Within r²SCAN, amorphous Si–Y–O–N (23.2 at.% Si, 13.1 at.% Y, 59.3 at.% O and 4.5 at.% N) (remark: a learned potential made the glass) is found to have a formation energy of -3.081 eV/atom. amorphous GeTe (atomic ratio Ge:Te = 23:77) was studied in r2SCAN+D3 (remark: a learned potential made the glass), where its formation energy equals 0.072 eV/atom. amorphous Si–Sc–Y–O (22.7 at.% Si, 9.6 at.% Sc, 3.2 at.% Y and 64.5 at.% O) was studied in r²SCAN (remark: a learned potential made the glass), where its formation energy equals -3.178 eV/atom. amorphous Si–Al–O (28.2 at.% Si, 6.2 at.% Al and 65.6 at.% O) was studied in r²SCAN (remark: a learned potential made the glass), where its formation energy equals -2.929 eV/atom.